First-principles data

Formula	Space group	System	Method	Remark	Calculated E_g [eV]
Mn2Rh3Ge	-	(010) film, about 13 Å thick (on the ordered crystal's own axes), with Cr for the outermost Mn	HSEsol	-	0.00
CaMg₃	P6₃/mmc, no. 194	(101̄1) face, 11.8 Å film	hybrid DFT (HSE06)	-	0.00
Zr₂IrPtSi₂	Pmn2₁, no. 31	(100) face, 3.9 Å film	SCAN+rVV10	-	0.00
TiTa₂Ru₄Al	P4/mmm, no. 123	(110) face, 4.4 Å film	hybrid DFT (HSE06)	-	0.00
Nb₆Si₃S₃Te₂Se	P31m, no. 157	-	rev-vdW-DF2	-	0.00
TiPtS₃Se	Cm, no. 8	-	rVV10	-	0.20
Al2MoO6	P42/mnm	(100) surface, 9.0 Å film	HSE12s	-	2.09
MnIr₄	I4/m, no. 87	(110) face, 8.5 Å film	HISS	not the ground state	0.00